[r2SCAN] zincite (ZnO), N_O-V_Zn associate, μ_tot(q = +3) = 0 μB, μ_tot(q = +2) = 1 μB, q = +2 in a metastable atomic configuration (remark: it has rearranged away from the named sites; the same atoms are lower as another defect; one charge is never the lowest (negative U); from an extrapolated curve; such barriers missed their lab check, and real ones can be far lower): classical capture barrier from the configuration-coordinate curves (electron capture at charge +3) = 0.02 eV, Marcus capture barrier (electron capture at charge +3) = 0.01 eV, Marcus capture barrier (hole capture at charge +2) = 0.12 eV
[HSE06] H_i in the interfacial region of SiO₂ on Ge(001), 1.0 Å into the amorphous SiO2 from interface 2, bonded to 1 O at charge +1, bonded to 1 O at charge -1, Fermi level at the VBM of Ge, against H2 molecules (remark: one site in one model; not checked against measurements): formation energy (charge +1) = 0.23 eV